r2SCAN gives a Cu-on-Al substitution (Cu_Al) in Ga7AlAs8 (F-43m, no. 216) (ordered alloy) a d_min(Cu–As), q = 0 of 2.35 Å, a Δr(Cu) from the lattice site, q = 0 of 0.01 Å, a d_min(Cu–As), q = -1 of 2.35 Å and a Δr(Cu) from the lattice site, q = -1 of 0.03 Å.